{"formula": "hydrogen interstitial (H_i) in a-In-Ga-Zn-O with In:Ga:Zn = 2:1:1", "case": "E_F = E_CBM, μ = ½E(H2)", "xc": "HISS", "remark": "a learned potential made the glass; the activation energy is too high, to judge by measurements", "standard deviation over samples of the lowest formation energy plus long-range migration barrier, charge +1 [eV]": 0.07}